DFT results

Within DFT-HSE06, a Rb₂CdZn₂S₄(010) slab (No. 12) (7.7 Å film) is found to have an ionization potential of 5.4 eV. The (010) surface of CdZn4S3Te2 (Imm2) (8.1 Å film) was studied in DFT (LDA), where its ionization potential equals 5.1 eV. Within DFT (LDA), the (11-20) surface of MgCd3SeTe3 (P3m1) (4.5 Å film) is found to have an ionization potential of 5.9 eV. Within r²SCAN+D4, the (010) surface of BaSr4O5 (C2/m) (3.7 Å film) is found to have an ionization potential of 3.3 eV. A 2D slab of HfTeHI (No. 160) (1 layer) was studied in SCAN (remark: doubtful), where its ionization potential equals 4.5 eV. Within HSE03, a TlAsTe₂(112̄0) slab (No. 160) (10.4 Å film) is found to have an ionization potential of 4.8 eV. Within DFT (LDA), a 2D slab of AgGaP₂Se₆ (No. 163) (2 layers) is found to have an ionization potential of 5.6 eV. Within DFT (LDA), a CoVO₄(100) slab (No. 12) (11.0 Å film) is found to have an ionization potential of 7.7 eV.